First-principles data

BaPbCl4 (I41/amd) by an optimally tuned hybrid (PBE-based) -> tuned short-range exact-exchange admixture 41.3 %, spread of the Wannier function used for tuning 2.09 Å²
PtCdSn (F-43m) by r2SCAN, from the optical spectrum -> plasma frequency ωp of the free electrons 7.59 eV